Simulation summary

formula & space group & case & functional & defect formation enthalpy ΔH$_{f}$ [eV] \\
\hline
BaNd2NiO5 & Immm & neutral O vacancy, O-rich & r2SCAN+U & 5.1 \\
Ba2Ti3Nb4O18 & P21/c & neutral O vacancy, O-rich & r2SCAN+U & 5.6 \\
calcite-type ScBO$_{3}$ & - & neutral missing Sc atom, at the Sc-rich extreme & r2SCAN & 15.6 \\
MnIr$_{2}$ & C2/m, monoclinic & neutral missing Mn atom, at the Mn-rich extreme & r2SCAN & 2.4 \\